Simulation summary

At the PBEsol level, the point defect V_Sr^× (site 2 of 3) in Sr9CaSi6 (space group C2/m, monoclinic) (32-atom simulation cell) shows a mean outward shift of the defect site's first shell of neighbours of 0.139 Å and a largest shift of a host atom of 1.015 Å.
At the LDA level, the point defect V_Mg^× in KMgCuS2 (space group P2/c, monoclinic) (40-atom simulation cell) (remark: doubtful: the moment doesn't fit the electron count, so bands are partly filled on this k-mesh) shows a net spin moment of the cell of 1.236 μB and a largest spin moment on one atom of 0.198 μB.
At the r2SCAN+SOC level, Ba3Nb2S7 (space group I4/mmm, tetragonal) shows a density of states within about 0.4 eV of the Fermi level of 0.261 states/eV per atom.
At the PBEsol level, the (110) surface of Mg2Au3Bi (space group P4/mmm, tetragonal) (thickness t = 7.1 Å) shows a work function of 4.16 eV.
According to HSE06, a neutral Co interstitial in Co2BiO6 (space group P-31m) (27-atom cell) has a net spin moment of the cell of 0.001 μB and a largest spin moment on one atom of 0.001 μB.
According to MS-PBEl, TaAu2Cu (space group P4mm, tetragonal) (remark: doubtful: it includes the strain energy of another functional's geometry) has a formation energy of -0.05 eV per atom.
At the PBEsol level, the (110) surface of RuRh2Co (space group P4/mmm) (5.6 Å film) shows a mean distance to the nearest neighbour of 2.525 Å, a distance between the film's outermost nuclei of 3.646 Å and a shortest distance between two atoms of 2.476 Å.
At the PET-MAD-S 1.6 (machine-learned potential) level, Ga2Al3PAs4 (space group R3m, rhombohedral) shows a formation energy of -0.56 eV per atom.
According to PET-MAD-S 1.6 (machine-learned potential), Sc4PtCu2Al (space group R-3m, rhombohedral) has a formation energy of -0.64 eV per atom.
According to HSE06, a neutral Bi-on-La antisite in Rb2LaBiS4 (space group P2/m) (32-atom cell) has a mean outward shift of the defect site's first shell of neighbours of -0.041 Å and a largest shift of a host atom of 0.046 Å.
According to PBEsol, TaSi2C3 (space group I-4m2, tetragonal) has a density of states within about 0.2 eV of the Fermi level of 0.358 states/eV per atom, a shear modulus (Hill average) of 80.59 GPa, a Young's modulus (Hill average) of 214.6 GPa, an elastic constant C11 of 395.3 GPa, an elastic constant C12 of 78.40 GPa and an elastic constant C13 of 160.5 GPa.
According to TASK, the point defect Zr_Au in β-Ti3Au (space group Pm-3n, cubic) (12.5% Zr doping) has a density of states within about 0.4 eV of the Fermi level of 1.032 states/eV per atom.
At the PBEsol level, Ca2Pt7GaSi3 (space group I-4m2) shows a density of states within about 0.4 eV of the Fermi level of 0.280 states/eV per atom.
According to optB88-vdW, vanadium incorporated on the Hf sublattice (site 1 of 2) in TiHf2TaSe8 (space group P2/m, monoclinic) (1 out of 4) has a density of states within about 0.4 eV of the Fermi level of 0.470 states/eV per atom, a spin polarisation near the Fermi level of 27.63 %, a net spin moment of the cell of 1.535 μB and a largest spin moment on one atom of 1.424 μB.
According to LDA, the (0001) surface of MgNiO3 (space group R-3, rhombohedral) (thickness t = 9.0 Å) has a calculated band gap of 1.22 eV.
At the PBEsol level, the point defect V_Sc^× (site 2 of 3) in Sc5AuAl4 (space group P4/mmm, tetragonal) (40-atom supercell, elemental reference states) shows a formation energy of 1.27 eV.
At the HSE06 level, a free-standing 2D crystal of NpSeO5 (remark: doubtful: the cell isn't fully relaxed) shows an electron affinity of 4.63 eV.
According to PBEsol, Sb substituting for Te (10-fold site) in Tl4PbTe3 (space group I4/mcm) (16.7% Sb) (remark: doubtful) has a net spin moment of the cell of 0.339 μB and a largest spin moment on one atom of 0.102 μB.
According to r2SCAN+SOC, the (100) surface of BaPtIn3 (space group P4/nmm, tetragonal) (thickness t = 9.6 Å) has a calculated band gap of 0.00 eV.
At the r2SCAN level, the (100) surface of Sr2Ag (space group Pnma) (8.8 Å film) shows a surface energy of 0.46 J/m².
According to optB86b-vdW, the (100) surface of Ti2NbAl3 (space group Cmmm, orthorhombic) (thickness t = 9.9 Å) has a work function of 4.19 eV.
According to PET-OMAD-S (machine-learned potential), WSi2 (tungsten silicide) (space group Cmcm, orthorhombic) has a formation energy of -0.22 eV per atom. Experimentally, WSi2 (C11 tetragonal, I4/mmm) has a formation enthalpy of -0.318 eV/atom.
At the PBEsol level, a neutral Sn vacancy (site 2 of 3) in SnGe (space group P21) (24-atom cell) shows a mean outward shift of the defect site's first shell of neighbours of -0.131 Å and a largest shift of a host atom of 0.734 Å.
At the r2SCAN level, the (11-20) surface of SnHgS2 (space group P-3m1, trigonal) (thickness t = 7.3 Å) shows a surface energy of 0.30 J/m².